Relaxed structures from a DFT study of these cases:
- a regular Si-Si bond with added F near the interface of SiO2 on Si0.5Ge0.5(001) strained to Si
- a regular Si-Si bond near the interface of SiO2 on Si0.5Ge0.5(001) strained to Si

They can include metastable forms and reference structures, such as a clean host or a free molecule. Learned potentials proposed many of the starting structures, and made any amorphous part.

A periodic cell (FGe44H6O69Si89, net moment 1 μB), relaxed in HSE06:
209
Lattice="10.8886 0 0 0 10.8886 0 0.5626 0.159 30.5215" pbc="T T T"
O 2.878 8.2 0.118
O 8.358 2.721 0.271
Si 4.401 4.145 0.626
Si 1.716 7.117 0.556
Si 3.939 9.361 0.615
Si 1.305 1.246 0.655
Si 9.15 9.093 0.747
Si 7.29 1.569 0.766
Si 7.497 7.366 0.779
Si 9.381 3.842 0.914
Si 2.815 5.431 1.831
Ge 0.15 8.234 1.944
Ge 5.622 8.275 1.926
Si 2.794 0.018 1.973
Ge 5.707 2.8 2.043
Ge 0.122 2.673 2.124
Si 8.255 5.531 2.059
Si 8.303 10.845 2.081
Ge 4.199 1.41 3.334
Si 1.54 4.129 3.347
Ge 4.199 6.81 3.268
Ge 9.713 6.826 3.417
Si 1.482 9.583 3.394
Si 6.89 9.605 3.446
Ge 9.63 1.31 3.51
Si 6.968 4.185 3.482
Si 2.89 2.819 4.738
Si 2.877 8.223 4.698
Si 8.322 8.258 4.747
Ge 5.536 0.053 4.829
Si 8.323 2.806 4.809
Ge 0.184 5.434 4.812
Ge 5.527 5.491 4.808
Ge 0.147 10.857 4.876
Ge 6.981 6.89 6.143
Ge 1.55 1.438 6.152
Ge 6.965 1.444 6.198
Si 4.177 4.138 6.196
Si 9.664 4.116 6.2
Ge 1.573 6.868 6.165
Si 4.159 9.558 6.163
Si 9.618 9.551 6.224
Si 8.306 5.487 7.528
Si 2.843 10.918 7.544
Si 8.301 0.041 7.587
Ge 0.17 2.798 7.59
Ge 5.593 2.842 7.592
Si 2.871 5.484 7.592
Ge 0.164 8.24 7.578
Ge 5.601 8.277 7.556
Ge 4.173 1.426 8.924
Ge 9.638 6.851 8.94
Ge 9.647 1.424 8.991
Si 1.541 4.143 8.978
Si 6.993 4.194 8.962
Ge 4.237 6.875 8.969
Si 1.535 9.602 8.972
Si 6.963 9.612 8.98
Ge 5.566 0.087 10.334
Si 8.336 2.886 10.348
Ge 11.032 5.479 10.336
Si 8.299 8.236 10.33
Si 2.927 8.304 10.343
Si 2.888 2.814 10.357
Ge 5.613 5.492 10.398
Ge 11.028 10.904 10.39
Ge 6.911 1.555 11.688
Ge 1.592 6.865 11.664
Si 9.598 9.556 11.735
Ge 1.567 1.42 11.753
Si 4.216 4.146 11.773
Si 9.665 4.2 11.782
Ge 7.004 6.883 11.812
Si 4.243 9.646 11.772
Si 8.196 0.091 12.971
Ge 11.059 8.188 13.044
Ge 11.091 2.861 13.107
Si 2.903 5.512 13.119
Si 2.922 0.078 13.184
Si 8.343 5.503 13.237
Ge 5.639 8.336 13.18
Ge 5.589 2.889 13.252
Ge 9.577 1.438 14.293
Si 1.533 9.55 14.413
Si 1.6 4.167 14.52
Ge 4.209 6.938 14.523
Ge 9.748 6.862 14.613
Si 7.007 9.732 14.552
Ge 4.22 1.46 14.673
Si 7.013 4.201 14.688
Si 10.672 10.616 15.449
Si 9.015 8.946 15.499
Si 8.284 2.605 15.902
Si 2.707 8.19 15.902
Si 2.944 2.955 16.046
Ge 11.07 5.345 15.999
Ge 5.739 5.782 16.008
Ge 5.529 10.89 16.111
O 11.023 0.304 16.948
Si 9.986 3.547 17.146
O 2.038 2.14 17.164
Si 4.134 4.612 17.323
Si 1.694 6.58 17.326
Si 3.824 9.653 17.298
Si 7.184 1.117 17.425
Si 0.523 1.738 17.61
Ge 6.673 7.469 17.552
Si 8.438 9.125 17.68
O 2.942 5.633 17.845
H 2.885 10.679 17.822
O 8.046 10.71 17.99
H 9.524 4.01 18.47
O 4.931 4.006 18.614
O 0.89 7.191 18.61
O 6.805 2.136 18.658
O 9.554 8.683 18.791
Si 5.062 8.53 18.889
O 0.434 1.423 19.182
Si 6.223 3.451 19.41
Si 10.479 7.554 19.495
O 7.361 4.624 19.572
O 9.586 6.2 19.73
O 5.771 9.781 19.705
O 4.482 7.532 20.05
F 7.305 7.2 20.17
Si 8.127 5.842 20.315
Si 10.93 1.265 20.719
O 5.735 3.028 20.879
O 11.012 8.152 20.897
O 9.325 1.164 20.996
Si 5.618 10.312 21.224
O 4.59 0.664 21.313
O 0.688 10.765 21.276
O 0.593 2.583 21.437
O 3.203 2.847 21.614
Si 4.615 7.571 21.665
O 7.038 10.854 21.728
Si 4.663 2.211 21.775
O 8.166 5.642 21.907
Si 10.912 9.423 21.892
O 1.641 4.921 22.042
Si 8.563 0.245 22.099
O 5.062 9.069 22.11
Si 1.778 3.301 22.238
O 3.13 7.215 22.184
O 9.343 9.718 22.177
O 5.678 6.507 22.268
Si 6.989 5.901 22.996
Si 2.38 6.026 22.959
O 5.198 2.291 23.297
O 0.754 9.08 23.284
O 8.622 0.989 23.526
O 6.706 4.455 23.618
O 3.529 5.197 23.743
O 1.597 2.813 23.761
O 1.361 6.649 24.035
O 7.488 6.926 24.14
Si 5.987 3.222 24.348
H 1.825 3.374 24.504
Si 0.607 8.005 24.476
O 9.947 7.657 24.7
Si 8.091 1.105 25.038
O 7.047 2.328 25.159
Si 3.838 5.002 25.302
Si 8.569 7.142 25.323
O 4.954 3.855 25.411
O 7.345 10.609 25.441
O 1.235 8.59 25.828
O 4.264 6.426 25.908
O 9.366 1.428 25.978
O 2.474 4.419 25.952
O 8.775 5.704 26.044
O 5.517 8.764 26.271
H 2.833 10.499 26.299
O 8.044 8.253 26.387
Si 6.968 9.459 26.513
O 0.782 2.617 26.771
Si 2.142 9.365 26.919
Si 4.622 7.598 26.963
Si 10.159 2.168 27.167
Si 2.019 3.54 27.228
Si 9.049 5.13 27.528
O 3.255 8.299 27.478
O 9.371 3.538 27.553
O 3.261 2.651 27.73
O 5.443 4.191 27.971
O 6.958 10.175 27.966
O 10.324 5.978 28.091
O 5.479 6.862 28.134
O 1.171 9.928 28.09
O 5.465 1.492 28.251
O 10.31 1.077 28.355
O 1.666 4.576 28.396
O 7.723 5.402 28.407
Si 4.663 2.868 28.496
Si 6.137 5.48 28.674
Si 6.199 0.261 29.007
Si 0.616 5.554 29.117
Si 11.037 10.702 29.073
O 1.461 6.782 29.734
O 9.947 9.664 29.675
O 5.107 10.271 29.814
H 7.788 7.29 29.868
O 7.28 0.936 29.985
H 2.456 2.239 30.129
O 4.421 3.18 30.072
O 10.782 4.706 30.252
O 5.85 5.381 30.267
O 0.916 0.328 30.393

A periodic cell (FGe44H6O69Si89, net moment 1 μB), relaxed in HSE06:
209
Lattice="10.8886 0 0 0 10.8886 0 0.5626 0.159 30.5215" pbc="T T T"
O 2.867 8.153 0.141
O 8.374 2.676 0.273
Si 4.404 4.15 0.649
Si 1.692 7.083 0.584
Si 3.932 9.316 0.633
Si 1.308 1.236 0.711
Si 9.144 9.102 0.749
Si 7.284 1.547 0.774
Si 7.509 7.346 0.773
Si 9.438 3.788 0.861
Si 2.805 5.402 1.867
Ge 5.626 8.23 1.942
Si 8.31 5.498 2.015
Ge 0.143 8.23 1.961
Si 2.798 10.866 2.002
Ge 5.724 2.798 2.06
Si 8.285 10.822 2.111
Ge 0.116 2.643 2.178
Ge 4.215 1.382 3.348
Ge 4.211 6.766 3.3
Si 1.547 4.091 3.391
Ge 9.723 6.794 3.427
Si 1.493 9.544 3.43
Ge 9.627 1.265 3.549
Si 7.023 4.16 3.48
Si 6.889 9.557 3.475
Si 2.886 8.175 4.734
Si 2.901 2.77 4.774
Si 8.332 2.766 4.845
Ge 0.186 5.4 4.843
Ge 5.56 5.439 4.824
Si 8.322 8.205 4.779
Ge 0.151 10.809 4.915
Ge 5.539 10.902 4.856
Ge 1.562 1.384 6.195
Ge 6.975 1.395 6.232
Si 4.204 4.084 6.224
Si 9.677 4.069 6.238
Ge 1.585 6.816 6.205
Ge 6.991 6.834 6.192
Si 4.167 9.511 6.198
Si 9.625 9.491 6.264
Ge 0.179 2.744 7.632
Ge 5.602 2.779 7.638
Si 2.887 5.421 7.627
Si 8.318 5.423 7.58
Ge 0.171 8.177 7.625
Ge 5.599 8.219 7.601
Si 2.85 10.856 7.592
Si 8.306 10.873 7.628
Ge 4.187 1.356 8.977
Ge 9.661 1.36 9.038
Si 1.56 4.077 9.025
Si 7.008 4.12 9.016
Ge 4.239 6.81 9.025
Ge 9.661 6.775 9
Si 1.545 9.533 9.023
Si 6.968 9.549 9.025
Si 2.9 2.742 10.41
Si 8.345 2.804 10.414
Ge 5.629 5.424 10.446
Ge 11.053 5.394 10.409
Si 2.913 8.22 10.413
Si 8.311 8.169 10.368
Ge 11.044 10.838 10.441
Ge 5.563 10.893 10.4
Ge 1.586 1.344 11.816
Ge 6.929 1.453 11.756
Si 4.236 4.07 11.82
Ge 1.591 6.781 11.77
Si 9.615 9.476 11.777
Si 4.232 9.556 11.841
Si 9.681 4.109 11.858
Ge 7.028 6.815 11.858
Si 8.221 10.872 13.04
Ge 11.019 8.1 13.135
Ge 11.099 2.752 13.193
Si 2.944 5.425 13.201
Ge 5.649 8.246 13.232
Ge 5.602 2.802 13.297
Si 8.365 5.444 13.296
Si 2.903 10.865 13.268
Ge 9.594 1.302 14.389
Si 1.488 9.446 14.507
Si 1.621 4.079 14.582
Ge 4.269 6.845 14.617
Si 7.019 9.626 14.613
Ge 4.249 1.357 14.717
Si 7.023 4.14 14.711
Ge 9.723 6.797 14.747
Si 10.607 10.448 15.606
Si 8.836 8.762 15.826
Si 8.325 2.598 15.917
Si 2.736 8.101 15.953
Si 2.973 2.84 16.079
Ge 11.123 5.295 16.072
Ge 5.797 5.669 16.107
Ge 5.618 10.829 16.152
O 11.1 0.22 17.019
O 2.093 2.039 17.223
Si 10.049 3.481 17.178
Si 4.191 4.457 17.319
Si 3.919 9.557 17.288
Si 7.279 1.123 17.427
Si 1.8 6.47 17.407
Si 0.569 1.668 17.651
O 3.034 5.493 17.848
Ge 6.803 7.11 17.905
H 3.011 10.56 17.901
O 8.368 10.908 17.986
Si 8.741 9.322 18.109
H 9.617 3.911 18.523
O 4.975 3.884 18.622
O 10.221 8.814 18.572
O 6.781 1.985 18.71
O 1.145 6.98 18.805
Si 5.144 8.526 18.939
O 0.449 1.422 19.229
Si 6.274 3.345 19.413
O 7.498 4.412 19.488
O 9.551 6.349 19.468
Si 10.677 7.531 19.475
F 8.004 8.968 19.507
Si 7.97 5.968 19.716
O 5.589 9.89 19.748
O 4.546 7.522 20.089
Si 10.912 1.209 20.75
O 5.766 3.019 20.893
O 9.302 1.076 20.989
O 11.017 8.053 20.964
O 7.777 6.275 21.308
Si 5.529 10.358 21.296
O 0.672 10.693 21.256
O 4.569 0.743 21.488
O 0.56 2.505 21.518
O 3.188 2.935 21.577
Si 4.482 7.618 21.707
Si 4.649 2.319 21.82
O 7.004 10.774 21.781
Si 10.91 9.362 21.91
Si 8.544 0.162 22.104
O 1.523 4.894 22.083
O 2.975 7.213 22.114
O 4.895 9.126 22.142
O 9.338 9.645 22.191
Si 1.753 3.28 22.255
O 5.496 6.603 22.437
Si 6.996 6.084 22.712
Si 2.289 6.019 22.952
O 6.988 4.529 23.173
O 5.168 2.564 23.332
O 0.78 9.086 23.3
O 8.649 0.916 23.522
O 3.476 5.218 23.7
O 1.656 2.761 23.774
O 7.637 6.956 23.918
Si 6.204 3.498 24.149
O 1.325 6.644 24.078
H 2.13 3.217 24.474
Si 0.631 8.034 24.51
O 9.974 7.732 24.764
Si 8.088 1.19 24.999
O 7.201 2.54 24.974
O 5.377 4.376 25.228
Si 3.949 5.111 25.226
Si 8.546 7.207 25.231
O 7.199 10.794 25.465
O 1.289 8.63 25.84
O 2.794 4.192 25.898
O 4.059 6.576 25.872
O 9.355 1.446 25.971
O 8.71 5.803 26.035
O 7.939 8.351 26.211
O 5.431 8.843 26.254
H 2.811 10.588 26.342
Si 6.882 9.552 26.458
O 0.777 2.678 26.71
Si 4.544 7.674 26.954
Si 2.129 9.442 26.952
Si 10.159 2.224 27.131
Si 2.051 3.547 27.176
O 9.356 3.596 27.479
Si 8.974 5.175 27.501
O 3.237 8.406 27.566
O 3.135 2.602 27.904
O 5.289 4.171 27.955
O 6.924 10.175 27.957
O 1.641 4.763 28.138
O 5.414 6.852 28.058
O 1.116 9.982 28.092
O 10.198 6.013 28.187
O 5.412 1.472 28.276
O 7.612 5.354 28.348
O 10.314 1.162 28.351
Si 4.592 2.832 28.557
Si 6.031 5.462 28.62
Si 6.173 0.244 29.019
Si 0.585 5.539 29.072
Si 11.006 10.774 29.081
O 9.915 9.736 29.692
O 1.404 6.734 29.788
O 5.102 10.235 29.838
H 7.787 7.254 29.866
O 7.256 0.923 29.995
O 4.448 3.136 30.14
O 10.902 4.498 30.149
H 2.481 2.269 30.238
O 5.773 5.392 30.224
O 0.903 0.374 30.4

A periodic cell (FGe44H6O69Si89, charge -1), relaxed in HSE06:
209
Lattice="10.8886 0 0 0 10.8886 0 0.5626 0.159 30.5215" pbc="T T T"
O 2.874 8.164 0.131
O 8.378 2.689 0.267
Si 1.698 7.096 0.58
Si 3.937 9.327 0.628
Si 1.313 1.242 0.702
Si 4.41 4.162 0.653
Si 7.289 1.559 0.771
Si 7.518 7.356 0.773
Si 9.154 9.11 0.752
Si 9.438 3.798 0.869
Si 2.812 5.416 1.864
Ge 5.634 8.243 1.936
Si 8.317 5.511 2.019
Ge 0.157 8.243 1.961
Si 2.807 10.879 1.996
Ge 5.735 2.812 2.06
Si 8.296 10.836 2.105
Ge 0.123 2.649 2.173
Ge 4.225 1.394 3.343
Ge 4.221 6.78 3.298
Si 1.556 4.101 3.384
Ge 9.737 6.807 3.424
Si 1.507 9.559 3.429
Ge 9.636 1.277 3.549
Si 7.034 4.173 3.483
Si 6.899 9.572 3.467
Si 2.902 8.192 4.733
Si 2.915 2.786 4.767
Si 8.347 2.781 4.846
Ge 0.202 5.415 4.839
Ge 5.575 5.459 4.825
Si 8.339 8.224 4.768
Ge 5.554 0.029 4.85
Ge 0.168 10.828 4.912
Ge 1.579 1.404 6.192
Ge 6.989 1.409 6.23
Si 4.219 4.099 6.218
Si 9.695 4.086 6.236
Ge 1.601 6.831 6.202
Ge 7.013 6.858 6.185
Si 4.186 9.528 6.196
Si 9.642 9.508 6.256
Ge 0.201 2.766 7.631
Ge 5.618 2.798 7.634
Si 2.908 5.439 7.623
Si 8.342 5.45 7.575
Ge 0.188 8.198 7.618
Ge 5.627 8.242 7.598
Si 2.873 10.879 7.588
Si 8.327 10.89 7.622
Ge 4.209 1.376 8.979
Ge 9.68 1.379 9.03
Si 1.584 4.099 9.025
Si 7.028 4.147 9.002
Ge 4.269 6.826 9.012
Ge 9.686 6.799 9.001
Si 1.566 9.554 9.013
Si 6.995 9.571 9.027
Si 2.923 2.763 10.414
Si 8.37 2.839 10.394
Ge 0.201 5.428 10.41
Ge 5.652 5.441 10.442
Si 2.949 8.243 10.39
Si 8.334 8.187 10.375
Ge 5.6 10.927 10.4
Ge 11.062 10.856 10.43
Ge 1.601 1.362 11.807
Ge 6.96 1.506 11.752
Si 4.263 4.091 11.828
Si 9.704 4.141 11.84
Ge 1.649 6.811 11.762
Si 9.643 9.498 11.778
Si 4.266 9.574 11.822
Ge 7.047 6.824 11.861
Si 8.25 10.915 13.02
Ge 11.07 8.123 13.117
Ge 11.121 2.791 13.172
Si 2.991 5.458 13.214
Ge 5.672 8.266 13.226
Si 2.934 10.878 13.239
Ge 5.634 2.842 13.318
Si 8.393 5.456 13.299
Ge 9.626 1.347 14.369
Si 1.537 9.473 14.494
Si 1.643 4.107 14.569
Si 7.069 9.647 14.57
Ge 4.259 1.368 14.696
Ge 9.744 6.847 14.707
Ge 4.321 6.867 14.656
Si 7.055 4.176 14.76
Si 10.646 10.484 15.557
Si 8.937 8.853 15.734
Si 8.326 2.567 15.936
Ge 11.118 5.313 16.042
Si 2.744 8.108 15.966
Si 2.993 2.859 16.064
Ge 5.611 10.814 16.104
Ge 5.881 5.753 16.195
O 11.104 0.237 16.998
O 2.106 2.068 17.214
Si 10.055 3.489 17.158
Si 4.233 4.477 17.304
Si 3.953 9.542 17.299
Si 7.261 1.034 17.424
Si 1.796 6.454 17.409
Si 0.578 1.68 17.632
O 3.049 5.487 17.828
H 3.057 10.563 17.904
O 8.219 10.714 17.938
Ge 6.883 7.215 18.052
Si 8.532 9.063 18.067
O 10.088 8.566 18.413
H 9.631 3.926 18.502
O 4.973 3.841 18.608
O 6.785 1.936 18.699
O 1.131 6.902 18.823
Si 5.12 8.479 18.994
O 0.444 1.432 19.215
Si 6.264 3.289 19.405
Si 10.617 7.435 19.435
O 7.477 4.36 19.527
O 9.556 6.198 19.552
F 8.124 9.03 19.693
Si 7.952 5.914 19.77
O 5.57 9.848 19.805
O 4.397 7.545 20.136
Si 10.885 1.189 20.724
O 5.735 2.949 20.882
O 10.952 8.053 20.897
O 9.276 1.06 20.974
O 0.641 10.671 21.229
Si 5.51 10.324 21.341
O 7.772 6.222 21.369
O 4.524 0.695 21.534
O 0.531 2.473 21.523
O 3.161 2.904 21.587
Si 4.428 7.607 21.746
Si 4.619 2.276 21.823
O 6.971 10.78 21.838
Si 10.872 9.335 21.867
Si 8.525 0.155 22.1
O 1.497 4.866 22.093
O 2.929 7.215 22.198
O 4.891 9.094 22.209
O 9.324 9.648 22.234
Si 1.723 3.249 22.255
O 5.45 6.563 22.433
Si 6.95 6.058 22.736
Si 2.243 5.989 22.979
O 6.95 4.504 23.207
O 0.766 9.025 23.247
O 5.135 2.538 23.338
O 8.646 0.939 23.513
O 3.439 5.187 23.716
O 1.624 2.741 23.782
O 7.563 6.938 23.957
O 1.261 6.591 24.108
Si 6.166 3.464 24.162
H 2.108 3.201 24.47
Si 0.589 8.012 24.48
O 9.925 7.746 24.741
Si 8.082 1.182 24.988
O 7.164 2.51 24.994
O 5.34 4.336 25.25
Si 3.928 5.096 25.233
Si 8.515 7.198 25.233
O 7.216 10.769 25.455
O 1.25 8.626 25.806
O 2.767 4.196 25.918
O 4.062 6.567 25.865
O 9.343 1.453 25.971
O 8.717 5.795 26.033
O 7.918 8.326 26.241
O 5.417 8.852 26.259
H 2.786 10.575 26.298
Si 6.877 9.545 26.459
O 0.765 2.675 26.733
Si 4.528 7.675 26.943
Si 2.099 9.434 26.912
Si 10.141 2.224 27.136
Si 2.038 3.545 27.193
O 9.343 3.597 27.493
Si 8.969 5.178 27.502
O 3.206 8.4 27.534
O 3.13 2.604 27.916
O 5.279 4.184 27.96
O 6.921 10.186 27.953
O 5.393 6.862 28.06
O 1.098 9.987 28.059
O 1.636 4.762 28.158
O 10.193 6.017 28.19
O 5.414 1.486 28.275
O 7.602 5.371 28.34
O 10.292 1.16 28.355
Si 4.589 2.841 28.562
Si 6.022 5.476 28.619
Si 6.175 0.256 29.015
Si 0.581 5.551 29.079
Si 11.005 10.774 29.069
O 9.925 9.734 29.691
O 1.403 6.75 29.785
O 5.103 10.247 29.831
H 7.801 7.268 29.864
O 7.259 0.934 29.991
O 4.454 3.144 30.146
H 2.484 2.283 30.235
O 10.9 4.517 30.161
O 5.774 5.406 30.224
O 0.924 0.376 30.373

A periodic cell (FGe44H6O69Si89, charge -1), relaxed in r2SCAN:
209
Lattice="10.8886 0 0 0 10.8886 0 0.5626 0.159 30.5215" pbc="T T T"
O 2.872 8.157 0.121
O 8.391 2.661 0.237
Si 4.403 4.147 0.633
Si 1.7 7.085 0.586
Si 3.946 9.316 0.619
Si 1.326 1.241 0.701
Si 7.506 7.351 0.748
Si 9.145 9.101 0.738
Si 7.29 1.543 0.758
Si 9.456 3.778 0.832
Si 2.807 5.396 1.868
Ge 5.626 8.224 1.939
Ge 5.733 2.804 2.045
Si 8.322 5.496 1.977
Ge 0.149 8.235 1.956
Si 2.826 10.88 1.986
Si 8.281 10.817 2.106
Ge 0.115 2.634 2.17
Ge 4.227 1.389 3.348
Ge 4.213 6.762 3.312
Si 1.541 4.085 3.395
Ge 9.72 6.79 3.412
Si 1.513 9.555 3.417
Ge 9.623 1.261 3.545
Si 7.031 4.176 3.464
Si 6.884 9.551 3.479
Si 2.892 8.183 4.749
Si 2.904 2.768 4.783
Si 8.33 2.773 4.834
Ge 0.18 5.407 4.844
Ge 5.575 5.445 4.843
Si 8.307 8.176 4.781
Ge 0.164 10.81 4.905
Ge 5.525 10.892 4.861
Ge 1.556 1.388 6.207
Ge 6.962 1.405 6.208
Si 4.207 4.087 6.241
Si 9.675 4.07 6.241
Ge 1.576 6.824 6.218
Ge 6.962 6.859 6.25
Si 4.186 9.492 6.239
Si 9.627 9.478 6.23
Ge 0.197 2.776 7.647
Si 2.901 5.449 7.649
Si 8.292 5.395 7.598
Ge 11.027 8.167 7.645
Si 2.831 10.842 7.605
Si 8.318 10.885 7.556
Ge 5.588 2.757 7.66
Ge 5.679 8.327 7.716
Ge 4.139 1.36 9.005
Ge 9.668 1.376 9.012
Si 1.575 4.103 9.05
Ge 9.656 6.718 9.02
Ge 4.249 6.852 9.037
Si 1.515 9.524 9.046
Si 6.985 4.093 9.061
Si 7.106 9.699 9.213
F 8.128 10.732 10.287
Si 8.311 8.062 10.415
Si 2.848 8.187 10.446
Si 2.875 2.748 10.451
Si 8.299 2.744 10.465
Ge 5.584 5.409 10.465
Ge 11.039 5.361 10.457
Ge 11.023 10.836 10.465
Ge 5.441 10.887 10.467
Ge 1.53 6.773 11.847
Si 9.591 9.444 11.818
Ge 1.556 1.341 11.852
Ge 6.857 1.405 11.887
Si 4.212 4.068 11.873
Si 9.65 4.053 11.883
Ge 6.993 6.766 11.889
Si 4.118 9.555 11.883
Ge 10.966 8.116 13.222
Ge 5.585 8.242 13.197
Si 8.2 10.794 13.174
Ge 11.058 2.711 13.264
Si 2.899 5.409 13.255
Si 8.336 5.391 13.309
Ge 5.551 2.809 13.398
Si 2.839 10.881 13.351
Ge 9.587 1.231 14.508
Ge 4.265 6.848 14.625
Si 1.449 9.429 14.585
Si 1.584 4.065 14.653
Si 6.909 9.534 14.682
Ge 4.163 1.393 14.834
Si 7.011 4.139 14.771
Ge 9.646 6.77 14.762
Si 10.921 10.713 15.874
Si 8.367 2.644 15.981
Si 2.806 8.159 15.985
Ge 11.125 5.375 16.1
Ge 5.81 5.711 16.132
Si 8.268 8.227 16.084
Si 3.017 2.989 16.223
Ge 5.609 10.881 16.189
O 1.075 0.878 16.581
Si 10.073 3.6 17.255
Si 7.311 1.152 17.436
Si 4.229 4.594 17.364
Si 1.83 6.567 17.401
Si 3.977 9.594 17.378
Si 9.431 9.744 17.381
Si 0.8 1.998 17.717
O 2.292 2.651 17.72
Ge 6.946 7.18 17.78
O 3.064 5.621 17.932
O 8.399 10.911 17.942
H 3.06 10.534 18.084
O 5.013 3.96 18.649
H 9.655 3.984 18.616
O 6.81 1.994 18.749
O 1.116 7.198 18.728
O 9.994 8.953 18.714
Si 5.351 8.551 18.898
O 11.228 1.194 19.049
Si 6.326 3.397 19.393
O 7.548 4.471 19.436
O 9.603 6.401 19.482
Si 10.641 7.657 19.451
Si 8.015 6.027 19.651
O 5.952 9.842 19.752
O 4.776 7.523 20.059
Si 10.935 1.227 20.629
O 5.86 3.11 20.902
O 11.052 8.124 20.95
O 9.344 1.168 20.991
O 0.677 2.598 21.18
O 7.75 6.333 21.245
Si 5.653 10.405 21.242
O 4.66 0.787 21.307
O 0.713 10.77 21.26
O 3.268 2.967 21.527
Si 4.579 7.669 21.661
Si 4.728 2.343 21.751
O 1.599 4.966 21.903
Si 10.945 9.43 21.895
O 7.05 10.893 21.869
O 3.051 7.272 22.013
Si 8.609 0.252 22.119
Si 1.789 3.346 22.07
O 4.946 9.198 22.076
O 9.365 9.709 22.156
O 5.532 6.672 22.498
Si 7.033 6.111 22.683
Si 2.341 6.069 22.826
O 7.013 4.55 23.141
O 5.221 2.53 23.287
O 0.802 9.155 23.294
O 8.763 0.979 23.548
O 1.526 2.832 23.577
O 3.486 5.238 23.614
O 1.351 6.679 23.942
O 7.729 6.963 23.874
Si 6.226 3.504 24.108
H 1.988 3.241 24.317
Si 0.683 8.053 24.465
O 10.038 7.742 24.775
Si 8.115 1.212 25.001
O 7.228 2.566 24.959
O 5.367 4.378 25.167
Si 3.939 5.122 25.15
Si 8.598 7.214 25.214
O 7.214 10.801 25.41
O 2.773 4.201 25.81
O 4.051 6.582 25.82
O 1.386 8.603 25.793
O 9.346 1.438 26.023
O 8.736 5.808 26.023
O 7.97 8.363 26.178
O 5.454 8.837 26.194
Si 6.9 9.558 26.415
H 2.838 10.599 26.352
O 0.789 2.683 26.659
Si 4.566 7.669 26.909
Si 2.164 9.436 26.94
Si 10.185 2.234 27.146
Si 2.064 3.563 27.116
O 9.389 3.611 27.487
Si 8.998 5.19 27.499
O 3.279 8.409 27.558
O 3.154 2.62 27.838
O 5.316 4.166 27.913
O 6.938 10.183 27.913
O 5.446 6.845 28
O 1.655 4.783 28.079
O 1.111 9.955 28.053
O 5.413 1.462 28.241
O 10.217 6.039 28.18
O 7.632 5.354 28.34
O 10.376 1.187 28.371
Si 4.604 2.832 28.522
Si 6.046 5.458 28.596
Si 6.183 0.239 28.993
Si 0.61 5.538 29.053
Si 11.038 10.763 29.077
O 9.922 9.746 29.675
O 1.428 6.73 29.772
H 7.765 7.291 29.837
O 5.118 10.213 29.802
O 7.269 0.925 29.962
O 4.455 3.136 30.104
O 10.929 4.465 30.104
H 2.448 2.292 30.209
O 5.761 5.398 30.194
O 0.969 0.329 30.384
